Calculated properties

r²SCAN+rVV10 run on TiN(100) contact to single-layer InSe finished: unrelaxed work of separation W_sep = 0.553 J m-2, interfacial spacing = 3.03 angstrom, contact work function = 2.86 eV, vacuum level change (sheet-covered minus bare surface) = 1.17 eV
r²SCAN+rVV10 run on monolayer PtTe2 on W(100) (remark: the sheet didn't stay whole) finished: unrelaxed work of separation W_sep = 3.12 J m-2, interfacial spacing = 2.16 angstrom, contact work function = 4.20 eV, vacuum level change (sheet-covered minus bare surface) = 0.497 eV